With r2SCAN, we obtain for Fe2CoPd3Ni2 [R3m] a unit-cell parameter a of 2.648 Å, a lattice constant c of 50.59 Å, a crystallographic density D_x of 9.845 g/cm^3, a mean nearest-neighbour distance of 2.532 Å, a shortest Pd–neighbor distance in the first coordination shell of 2.616 Å and a longest Pd–X distance (X = first-shell neighbor) of 2.843 Å.